1. Al₄Fe₂IrRh [#123]: PBEsol+DMFT maximum long-time d-shell magnetic moment in the paramagnetic phase 0.504 Bohr magnetons, largest equal-time local magnetic moment of any d shell 1.675 Bohr magnetons, QP mass enhancement 1.495
2. Mn₃Au₅ [#65], at 6 GPa: PBEsol+DMFT maximum long-time d-shell magnetic moment in the paramagnetic phase 3.878 Bohr magnetons, largest equal-time local magnetic moment of any d shell 3.957 Bohr magnetons
3. YRuPO [#129], +0.5% biaxial strain in the (001) plane: PBEsol+DMFT maximum long-time d-shell magnetic moment in the paramagnetic phase 0.055 Bohr magnetons, largest equal-time local magnetic moment of any d shell 1.442 Bohr magnetons, QP mass enhancement 1.085
4. Cr₃NbHf₂N₆ [#156], at 10 GPa: PBEsol+DMFT maximum long-time d-shell magnetic moment in the paramagnetic phase 2.320 Bohr magnetons, largest equal-time local magnetic moment of any d shell 2.694 Bohr magnetons
5. RuZn [Pm-3m]: PBEsol+DMFT maximum long-time d-shell magnetic moment in the paramagnetic phase 0.398 Bohr magnetons, largest equal-time local magnetic moment of any d shell 1.490 Bohr magnetons, QP mass enhancement 1.428
6. CrRh₃ [#221], -1% biaxial strain in the (001) plane: PBEsol+DMFT maximum long-time d-shell magnetic moment in the paramagnetic phase 1.529 Bohr magnetons, largest equal-time local magnetic moment of any d shell 2.562 Bohr magnetons, QP mass enhancement 2.292
7. FePt₆Pd [#25], on the lattice of FeCo6Pd: PBEsol+DMFT maximum long-time d-shell magnetic moment in the paramagnetic phase 2.024 Bohr magnetons, largest equal-time local magnetic moment of any d shell 2.435 Bohr magnetons
8. Ni₂Ir₂GeSi [#123]: PBEsol+DMFT maximum long-time d-shell magnetic moment in the paramagnetic phase 0.064 Bohr magnetons, largest equal-time local magnetic moment of any d shell 0.981 Bohr magnetons, QP mass enhancement 1.118
9. alpha-Sr2VO4 [I4/mmm], -1% biaxial strain in the (100) plane: PBEsol+DMFT maximum long-time d-shell magnetic moment in the paramagnetic phase 0.694 Bohr magnetons, largest equal-time local magnetic moment of any d shell 1.575 Bohr magnetons, QP mass enhancement 2.165
10. SrNiTeO₆ [#149]: PBEsol+DMFT maximum long-time d-shell magnetic moment in the paramagnetic phase 0.013 Bohr magnetons, largest equal-time local magnetic moment of any d shell 1.176 Bohr magnetons
11. RuCu₄Ag₄ [#139]: PBEsol+DMFT maximum long-time d-shell magnetic moment in the paramagnetic phase 0.838 Bohr magnetons, largest equal-time local magnetic moment of any d shell 1.641 Bohr magnetons, QP mass enhancement 1.651
12. rock-salt NbC [Fm-3m]: PBEsol+DMFT maximum long-time d-shell magnetic moment in the paramagnetic phase 0.036 Bohr magnetons, largest equal-time local magnetic moment of any d shell 1.653 Bohr magnetons, QP mass enhancement 1.058
13. InRuGa [#63]: PBEsol+DMFT maximum long-time d-shell magnetic moment in the paramagnetic phase 0.134 Bohr magnetons, largest equal-time local magnetic moment of any d shell 1.465 Bohr magnetons, QP mass enhancement 1.167
14. C10H10Br2N2Pd [C2/m]: PBEsol+DMFT maximum long-time d-shell magnetic moment in the paramagnetic phase 0.000 Bohr magnetons, largest equal-time local magnetic moment of any d shell 0.819 Bohr magnetons
15. Sr₂La₂CuAgO₈ [#38]: PBEsol+DMFT maximum long-time d-shell magnetic moment in the paramagnetic phase 0.004 Bohr magnetons, largest equal-time local magnetic moment of any d shell 0.412 Bohr magnetons
16. Cu₂GaFeO₄ [#187]: PBEsol+DMFT maximum long-time d-shell magnetic moment in the paramagnetic phase 4.733 Bohr magnetons, largest equal-time local magnetic moment of any d shell 4.758 Bohr magnetons